1. orthorhombic MgGeN2 (space group Pna21), (0 1 0)-oriented surface: G0W0 from r2SCAN, with the vacuum from r2SCAN E_vac − E_CBM (G0W0, most stable face) 2.42 eV
2. thortveitite-type Lu2Si2O7, (1 1 0)-oriented surface: G0W0 from r2SCAN, with the vacuum from r2SCAN E_vac − E_CBM (G0W0, most stable face) 1.57 eV, ionisation potential of the most stable crystal face from one-shot GW 9.17 eV
3. ordered Sc0.5In0.5N (space group Pmc21), (0 1 0)-oriented surface: G0W0 from r2SCAN, with the vacuum from r2SCAN E_vac − E_CBM (G0W0, most stable face) 3.68 eV, ionisation potential of the most stable crystal face from one-shot GW 6.46 eV
4. Ti2Sc2O7 (space group C2/m), (1 1 1)-oriented surface: G0W0 from r2SCAN, with the vacuum from r2SCAN (remark: about 0.9 eV more on a face of like energy) E_vac − E_CBM (G0W0, most stable face) 2.06 eV, ionisation potential of the most stable crystal face from one-shot GW 8.03 eV
5. chalcopyrite BeGeP2, (1 1 0)-oriented surface: band alignment in G0W0 (on r2SCAN's bands) E_vac − E_CBM (G0W0, most stable face) 4.45 eV
6. moganite (SiO2) (space group C2/c), (110) surface: G0W0 from r2SCAN, with the vacuum from r2SCAN E_vac − E_CBM (G0W0, most stable face) 0.83 eV, ionisation potential of the most stable crystal face from one-shot GW 10.57 eV; vs experimental value: SiO2 (amorphous): electron affinity = 0.9 eV (298 K), ionisation energy = 9.4 eV
7. LaYO4 (space group Cm), (0 1 0)-oriented surface: G0W0 from r2SCAN, with the vacuum from r2SCAN (remark: a learned potential puts a cut that couldn't be used 0.33 J/m² lower) E_vac − E_CBM (G0W0, most stable face) -0.19 eV, ionisation potential of the most stable crystal face from one-shot GW 5.96 eV